Computed values

crystal & symmetry & theory & bulk modulus [GPa] \\
\hline
GaCrS3 & Pnma & DFT (r2SCAN) & 43 \\
MgPt$_2$Cu & P4/mmm & DFT (r2SCAN) & 173 \\
Mg$_{10}$Ir$_{19}$B$_{16}$ & I-43m & DFT (r2SCAN) & 213 \\
RhTi$_3$S$_6$ & R-3 & DFT (r2SCAN) & 87 \\
Fe$_7$Ni$_3$ & C2/m & DFT (r2SCAN) & 186 \\
Zr$_6$BSb$_2$ & P-62m & DFT (r2SCAN) & 126 \\
zinc monoarsenide & P-1 & DFT (r2SCAN) & 58 \\
La$_2$YScO$_6$ & P2$_1$/c & DFT (r2SCAN) & 156 \\